First-principles data

compound & system & theory & remark & mean absolute ¹⁷O quadrupolar coupling constant C_Q over all sites [MHz] & mean absolute ¹⁷O quadrupolar coupling constant C_Q over the 31 sites coordinated by 3 metal atoms [MHz] & mean absolute ¹⁷O quadrupolar coupling constant C_Q over the 58 sites coordinated by 4 metal atoms [MHz] \\
\hline
amorphous 2:1:3 indium-gallium-zinc oxide & 90 O atoms, defect-free, melt-quenched sample 5 & LAK on r²SCAN geometries & such values missed their lab check; a learned potential made the glass & 2.98 & 4.23 & 2.35 \\